First-principles data

Crystal & Case & Functional & Remark & Lattice thermal conductivity (LTC) with 1 × 10^17 defects/cm^3 at T = 300 K [W/(m·K)] & κL at 300 K with 1 × 10¹⁸ defects/cm³ [W/(m·K)] & Phononic thermal conductivity at 300 K with 1 × 10¹⁹ defects per cubic centimetre [W/(m·K)] & kph (300 K, defect conc. 1e20 cm⁻³) [W/(m·K)] \\
\hline
4H-carborundum & substitutional sodium impurity at the carbon site (NaC), 4H, hexagonal C site, q=+2, 1 unpaired e⁻, Na in a vacancy–interstitial-like position, free-carrier scattering neglected, orientation average & HSE06 (partly with r²SCAN force constants) + T-matrix and Boltzmann transport & the same calculation in r2SCAN missed its lab check on dopants that give free carriers; the defect's scattering is probably a little low; leaves out scattering by the defect's spin or reorientation; may not be converged in the phonon mesh; from a small supercell, whose images affect the defect strongly; rough, as a distortion around the defect is nearly unstable & 469 & 447 & 335 & 140 \\